DFT results

Calculations on a sheet of BiSbS₃ with rSCAN (remark: doubtful) yield an ionization energy of 5.9 eV. Calculations on LaFeSi (1 0 0) [P4/nmm, tetragonal] (12.1 Å slab) with DFT (PBE) (remark: doubtful: it includes the strain energy of another functional's geometry) yield a surface energy of 1.4 J/m2.